compound & symmetry & case & functional & remark & result \\
\hline
GeSiN2O & Pc & chlorine on the oxygen site (Cl_O) (next to 1 Ge and 1 Si), 1 in 8 & DFT (r2SCAN) & - & total spin magnetic moment of the cell 1 Bohr magnetons; maximum local spin moment 0.183 Bohr magnetons \\
Pd2Ni6N (111) & Fm-3m & 8.4 Å film & r2SCAN+rVV10 & - & electron work function 5.26 eV \\
InAl3As2Sb2 & Cmm2 & neutral missing arsenic atom (v_As), 32-atom cell & DFT (r2SCAN) & - & average displacement of first-nearest-neighbor atoms away from the defect site -0.117 Å; displacement d_max of the most displaced host atom 1.011 Å \\
NaBC & P-6m2 & germanium on the boron site (Ge_B), 1 in 12 & AM05 & doubtful & total spin magnetic moment of the cell 0.095 Bohr magnetons; maximum local spin moment 0.002 Bohr magnetons \\
Pb4SSe2Te (110) & P4/mmm & 6.2 Å film & HISS+SOC & - & calculated bandgap energy 1.31 eV \\
Sc3Pd2Zn & - & (110)-cut slab, about 9 Å thick, with Cu for the outermost Pd & DFT-PBEsol & - & mean NN distance 2.691 Å; out-of-plane distance between the outermost atoms 7.047 Å; substituent–host nearest-neighbor distance in the film 2.641 Å \\
Fe2Al & I4/mmm & (100) surface, 7.2 Å film & DFT-PBEsol & - & electron work function 3.96 eV \\
MgCdZn2Se4 & P3m1 & neutral interstitial zinc (Zn_i), 32-atom cell & hybrid DFT (HSE06) & - & calculated width of the largest electronic gap close to EF 0.733 eV; calculated energy gap between occupied and unoccupied states 0.733 eV \\
Mg3HfTi2N6 (010) & C2/m & 4.6 Å film & hybrid DFT (HSE06) & - & calculated direct gap Eg,dir 1.249 eV \\
Ge3N4 & P31c & rhenium on the germanium site (Re_Ge) (site 2 of 2), 1 in 12 & DFT-PBEsol & - & total spin magnetic moment of the cell 1 Bohr magnetons \\
ordered Ta0.5Nb0.5N & P-3m1 & neutral interstitial nitrogen (N_i), 36-atom cell & DFT (r2SCAN) & - & displacement d_max of the most displaced host atom 0.623 Å \\
ordered Sn0.5Ge1.5C (11-20) & P3m1 & 7.2 Å film & GAM & doubtful: it includes the strain energy of another functional's geometry & E_surf 0.56 J m-2 \\
Ba2Au6Ge3 & P-62m & - & PET-OMAD-S (machine-learned potential) & without LO-TO splitting & highest Γ-point phonon frequency 197 cm⁻¹ \\
Cd2OSe & I-42d & - & r2SCAN+D4 & - & atomic volume 21.3 Å³ per atom \\
NbRh & Pmma & Hf substituting for Nb (site 2 of 2), 1 in 12 & SCAN+rVV10 & doubtful: it includes the strain energy of another functional's geometry & substitution energy -0.58 eV \\
PtPdTe4 (110) & C2/m & 11.9 Å film & r2SCAN+D3(BJ) & doubtful: it includes the strain energy of another functional's geometry & E_surf 0.89 J m-2 \\
WGeAs (110) & C2/m & 12.1 Å film & HISS+SOC & doubtful: it includes the strain energy of another functional's geometry & E_surf 1.75 J m-2 \\
Hf2NiSi2 & P4/mbm & (100) surface, 12.3 Å film & DFT-PBEsol & - & density of states N(E) averaged over approximately EF ± 0.2 eV 0.449 states/eV per atom \\
Zr2PbC & P6_3/mmc & - & vdW-DF3-opt1 & - & calculated bandgap energy 0.00 eV \\
BaNbP2O8 & P-3m1 & silicon on the phosphorus site (Si_P), 25% Si & DFT (r2SCAN) & - & unit-cell parameter a 5.254 Å; lattice parameter c 7.456 Å; average nearest-neighbor distance at the 4-coordinate dopant site 1.615 Å; change in average atomic volume 0.573 % \\
AuNbS3 & P2_1/m & two-dimensional (2D) nanosheet, 1 layer & HSE06+D3 & - & cleavage energy 0.37 J m-2 \\
SnSb2Te4 & R-3m & arsenic on the tin site (As_Sn), 1 in 4 & DFT (r2SCAN) & - & calculated energy gap between occupied and unoccupied states 0.000 eV \\
Sn6S2SeTe3 (010) & C2/m & 19.3 Å film & hybrid DFT (HSE06) & - & calculated bandgap energy 0.00 eV \\
MgAg3 (0001) & P6_3/mmc & 4.7 Å film & DFT-PBEsol & - & density of states N(E) averaged over approximately EF ± 0.2 eV 0.392 states/eV per atom \\